Calculated properties

When β-Ga2O3 (C2/m) containing Nb_Ga defects at 6.3×10²⁰ cm⁻³ (1.67% of all Ga sites) (neutral dopant in a periodic supercell, site coordinated by 6 O, undoped r2SCAN lattice parameters, Cs site symmetry, without SOC) is calculated with TASK on r2SCAN geometries (remark: not checked against measurements; dopant states pin the Fermi level, so the carrier count is an estimate), the Nb d-band center (minority spin, in the conduction band) relative to the valence band maximum is 6.35 eV, the lower band edge of the minority-spin Nb d states inside the conduction band, above EV is 6.16 eV, the highest energy of the minority-spin Nb d-like states in the conduction band above the top of the valence band is 6.65 eV, the occupancy of the minority-spin Nb d resonance in the conduction band is 0.0 % and the Nb character of the minority-spin Nb d resonance in the conduction band is 60 %.